Computed values

Formula & System & Functional & Fluorine–gallium distance for the 2 closest gallium neighbors [Å] & k_stretch(F–Ga) for the 2 nearest Ga atoms [eV/Å²] & Fluorine–oxygen distance for the 6 closest oxygen neighbors [Å] & k_stretch(F–O) for the 6 nearest O atoms [eV/Å²] \\
\hline
corundum-type Ga2O3 & F in an interstitial position (F_i), net charge -1 e & HSE06 & 1.89 & 7.3 & 2.27 & 7.1 \\